Calculated properties

formula	symmetry	case	theory	energy relative to the unstrained cell [meV/atom]	mean in-plane stress, positive in tension [GPa]
ordered Cd0.5Zn0.5S	R3m	(0001) plane strained biaxially by -2%	optB88-vdW	5.537	-2.079